Simulation summary

Q: What does HSE06 hybrid DFT give for S on Si's site in Ge2SiS4 (P21/c)?
A: The (2+/0) CTL above the VBM is 0.94 eV, the (2+/0) CTL below the CBM is 2.11 eV, the acceptor ionization energy (0/−) is 1.46 eV, the (0/−) CTL below the CBM is 1.59 eV, the (−/2−) CTL above the VBM is 1.50 eV and the (−/2−) CTL below the CBM is 1.55 eV.

Task: estimate the r2SCAN meta-GGA result for AgSbTeO₆ (101̄2) (P3̄1c) (outermost layer 2 O, subsurface 2 O and SbTe).
Answer: directionally averaged tensile surface stress 0.5 N/m

Q: What does r2SCAN with HSE06 band edges give for a Nb vacancy in Pd₃Nb₂Se₈ (Pbam)?
A: The emission linewidth at room temperature for hole capture by the 0 charge state is 0.19 eV.

Task: estimate the HSE06 hybrid DFT result for copper(II) hexafluorotitanate (100) (P1̄) (outermost layer half a plane of Cu, subsurface F, from the bulk band edges).
Answer: E_vac − E_CBM 5.58 eV

Q: What does r2SCAN with HSE06 band edges give for substitutional F on the O site in AgMoO₆P (P2₁/c) (on the 4e position, fractional coordinates 0.04, 0.16, 0.76)?
A: The zero-phonon line for hole capture in charge state 0 is 2.04 eV, the Franck–Condon shift for hole capture at charge 0 is 0.87 eV, the mean phonon energy Eph for capture of a hole by the 0 charge state is 88 meV, the classical hole capture barrier (q = 0) is 0.39 eV, the luminescence band maximum for radiative capture of a hole by the defect with charge 0 is 1.17 eV and the emission linewidth at room temperature for hole capture by the 0 charge state is 0.67 eV.

Task: estimate the r2SCAN meta-GGA result for a neutral Si vacancy in Heusler-type trimanganese silicide (Si-rich).
Answer: ΔEf without atomic relaxation 3.29 eV and ΔM_net -4 Bohr magnetons

Task: estimate the r2SCAN+rVV10 with HSE06 band edges result for substitutional Sb on the Te site in α-germanium telluride (R3m) (Δμ at the growth limit of lowest defect ΔHf).
Answer: E_form (EF at midgap) 0.43 eV

Task: estimate the DD-RSH-CAM result for a S vacancy in ScPSe₃S (P1̄) (remark: further charges may be stable).
Answer: (2+/0) CTL above the VBM 0.51 eV and (2+/0) CTL below the CBM 1.83 eV

Q: What does r2SCAN with HSE06 band edges give for a Li vacancy in spodumene (AlLiSi₂O₆) (remark: further charges may be stable)?
A: The PL FWHM (300 K, electron capture, initial charge 0) is 0.88 eV.

Task: estimate the HSE06 hybrid DFT result for a statistically disordered mixed crystal of MgSi₀.₅Ge₀.₅P₂ (I4̄2d).
Answer: band gap from the valence band maximum to the conduction band edge near k = (0.1, 0, 1) 2.30 eV

Q: What does r2SCAN with HSE06 band edges give for a H interstitial in CuLa₃O₂S₃ (Pnma) (Δμ at the growth limit of lowest defect ΔHf)?
A: The E_form (EF at midgap) is 1.37 eV.

Q: What does HSE06 hybrid DFT give for Al on Mg's site in forsterite (Mg2SiO4) (Pnma) (site 4c at 0.22 0.25 0.49)?
A: The (+/0) CTL above the VBM is 6.58 eV and the donor ionization energy (+/0) is 0.12 eV.